Co5Au (Cmmm), on the lattice of Pd5Au; DFT (r2SCAN); average nearest-neighbor distance: 2.713 Å; mean bond length between the Co site and its 12 nearest neighbours: 2.786 Å
Al3Au2HfPtZr2 (#38), biaxially strained by -4.5% in the (001) plane, cell otherwise fixed; DFT (r2SCAN); average nearest-neighbor distance: 2.592 Å; shortest Zr–X distance (X in the first shell): 2.734 Å; first-shell Zr bond distance (max.): 3.531 Å
Nb5P6Ta (#38), biaxially strained by -3% in the (100) plane, cell otherwise fixed; DFT (r2SCAN); average nearest-neighbor distance: 2.497 Å; shortest Nb–X distance (X in the first shell): 2.496 Å; first-shell Nb bond distance (max.): 2.499 Å
BaHNSr (#186), keeping the BaCaNH lattice; DFT (r2SCAN); average nearest-neighbor distance: 2.437 Å; mean bond length between the Sr site and its 5 nearest neighbours: 2.466 Å